Calculated properties

PBEsol ΔSCF on r2SCAN+rVV10 geometries run on distorted cubic TaN(100) without adsorbates, Ti atom (bonded to 4 O, and to N of the surface) of intact adsorbed Ti(OiPr)4, surface coverage 0.65 nm⁻² (remark: its lab check passed, but had no case like this; the thin slab distorts; the surface is metastable, as it has a lower form; the slab is probably too thin, so it may be 0.4 eV off; its calibration, in a metal, may not carry over; less sure for a transition metal in a compound) finished: Ti 2p3/2 core-level binding energy (CLBE, Fermi-level reference, aligned to one measured peak) = 454.87 eV
PBEsol ΔSCF on r2SCAN+rVV10 geometries run on bare (0001)-oriented titanium surface, surface Ti atom (bonded to H and 9 Ti, and to O of the adsorbate; 0.1 Å above the adsorbate-free surface's top heavy atom) beside the adsorbed product of the step H2O → OH* + H* (H2O dissociates at a bond to H), surface coverage 0.84 nm⁻² (remark: its lab check passed, but had no case like this; the product may have lower forms) finished: Ti 2p3/2 core-level binding energy (CLBE, Fermi-level reference, aligned to one measured peak) = 453.89 eV, E_B(Ti 2p3/2) − E_B(substrate Ti 2p3/2) = 0.16 eV
r2SCAN ΔSCF on r2SCAN+rVV10 geometries run on bare TiN(100), surface Ti atom (bonded to 5 N, and to N of the adsorbate; 0.2 Å above the adsorbate-free surface's top heavy atom) beside the adsorbed product of the step Zr(NMe2)4 → Zr(NMe2)3* + NMe2*, coverage 0.86 per nm² (remark: its lab check passed, but had no case like this; the program warned about the relaxation's electronic state; its calibration, in a metal, may not carry over; the product may have lower forms) finished: Ti 2p3/2 core-level binding energy (CLBE, Fermi-level reference, aligned to one measured peak) = 455.24 eV
PBEsol ΔSCF on r2SCAN+rVV10 geometries run on NiSi(010) (clean surface, Pnma indexing, b = shortest axis), Ti atom (in I2Ti; bonded to 2 I, and to 3 Si and 3 Ni of the surface) of reacted TiI4 (split into I2Ti (on Ni and Si), I (on Si) and I (on Ni)), surface coverage 0.89 nm⁻² (remark: its lab check passed, but had no case like this; the thin slab distorts; the surface is metastable, as it has a lower form; its calibration, in a metal, may not carry over; other products may be lower; less sure for a transition metal in a compound) finished: Ti 2p3/2 core-level binding energy (CLBE, Fermi-level reference, aligned to one measured peak) = 454.15 eV
r2SCAN ΔSCF run on monoclinic ZrO2(010) sandwiched between TiN(001) electrodes with an excess of 5.5 O atoms/nm², Ti atom (bonded to 5 N at 1.96 to 2.16 Å and 1 O at 2.16 Å; bonded to the added O; 2.2 Å into the electrode from the electrode's other outer plane) at O on N's site (4.3 Å into the electrode from the electrode's outer plane) in a stack (remark: atoms' shifts narrowly missed their lab check; one small model of the interface) finished: Ti 2p3/2 XPS peak position in binding energy (E_F = 0, calibrated to one measured peak) = 455.34 eV, Ti 2p core-level shift relative to the mean binding energy inside the defect-free electrode = 0.30 eV
r2SCAN ΔSCF on r2SCAN+rVV10 geometries run on bare monoclinic-phase ZrO2 (-111) substrate, Ti atom (in Cl3Ti; bonded to 3 Cl, and to 2 O of the surface) of the adsorbed product of the step TiCl3* → TiCl2* + Cl* (earlier: TiCl4 dissociates at its bond to Cl), surface coverage 0.75 nm⁻² (remark: its lab check passed, but had no case like this; its calibration, in a metal, may not carry over; the product may have lower forms; less sure, as electrons probably drifted into a level that the hole pulls down; less sure for a transition metal in a compound) finished: Ti 2p3/2 core-level binding energy (CLBE, from the surface's pre-adsorption vacuum level, aligned to one measured peak) = 462.84 eV